DFT results

- 4H-SiC [P63mc], Mg on Si's site next to Ti on Si's site, on the hexagonal site of Si and the quasi-cubic site of Si, net spin 3 μB at charge +1 and 2 μB at charge 0: HSE06 + one-dimensional multiphonon theory (remark: the spin is unsure; the pair isn't bound at some charges; such values missed their lab check badly, and real capture can be far faster) direct NMP hole capture cross section, 300 K, charge state 0 2e-16 cm², direct NMP hole capture cross section, 150 K, charge state 0 3.1e-16 cm², direct NMP hole capture cross section, 450 K, charge state 0 1.5e-16 cm², direct multiphonon hole capture coefficient at 300 K for the defect in charge state 0 1.8e-09 cm³/s, local Arrhenius activation energy of the cross-section for capturing a hole at charge 0, near 300 K -0.02 eV
- HfZrO4 [Pc], Sc on Hf's site next to a vacancy of O, on the O site with 2 Hf + 1 Zr neighbours at a mean 2.11 Å, net spin 1 μB at charge +2 and 0 μB at charge +1: r2SCAN + one-dimensional multiphonon theory with HSE06 coupling (remark: one charge would lose its carrier to a band; the host also self-traps holes; from an extrapolated curve; such values missed their lab check badly, and real capture can be far faster) direct NMP hole capture cross section, 300 K, charge state +1 2.8e-22 cm²